HSE06 run on polar orthorhombic HfO₂ in Pca2₁, F_O–La_Hf finished: magnetic moment (q = +1) = 1 μB, magnetic moment (q = 0) = 0 μB, magnetic moment (q = -2) = 0 μB